| crystal | system | method | remark | infrared intensity (per cell, field normal to the surface) [km/mol] |
|---|---|---|---|---|
| α-cristobalite SiO₂(101) with a single-silanol density of 4.9 nm⁻² | band of the Hf-N stretch of N bonded to two C and Hf (mixed with the skeletal bend at N bonded to two C and Hf; symmetric N-C stretch of CH3 bonded to N; one mode per cell) at the reacting site before the step O-Hf(C5H5)(NMe2)(OH)* + H2O → O-Hf(C5H5)(OH)2* + HNMe2 (earlier: HfCp(NMe2)3 binds at O-H and loses NMe2 as HNMe2, then H2O replaces the grafted group's NMe2 with OH, releasing HNMe2), slab model with a cell area of 1.6 nm² | DFT (PBEsol) | not checked against measurements | 7.8 |